Simulation summary

r2SCAN+rVV10 with HSE06 band edges predicts that cubic LaAlO₃(110) contacted by hexagonal NbAu₂(10-10) (remark: this method failed a lab check: a barrier's change between two metals on one substrate) has an electron injection barrier of 0.532 eV and a hole injection barrier of 4.34 eV. r2SCAN+rVV10 gives cubic RbCl(110)/cubic InSb(110), lattice match 2 a work of separation of 0.449 J m-2, a shortest interatomic distance across the interface of 2.78 angstrom and an interface dipole potential step ΔV of -1.54 eV.